Computed values

With ωB97M-V//ωB97X-D3(BJ), we obtain for gaseous TiF4(OH2) (name: aquatetrafluorotitanium) a Ti-centred 3d character of the orbital holding the additional electron in the fragmented anion of 73 %, a F-centred 2p character of the orbital holding the additional electron in the fragmented anion of 14 %, a fraction of the fragmented anion's excess-electron orbital lying outside the occupied free-atom shells of 10 % and an rms radius of the added electron's orbital after fragmentation of the anion of 1.1 Å.